{"formula": "Ba4Pt3O9", "sg": "P1", "xc": "r²SCAN0", "low-frequency dielectric constant": 13}
{"formula": "VZn2O4", "sg": "Imma", "xc": "r²SCAN+U, with HSE06's ε∞", "low-frequency dielectric constant": 19}
{"formula": "GeSeS", "sg": "I212121", "xc": "r²SCANh", "low-frequency dielectric constant": 8}
{"formula": "ZnCuAgSiTe4", "sg": "I-4", "xc": "r²SCAN+rVV10", "low-frequency dielectric constant": 13}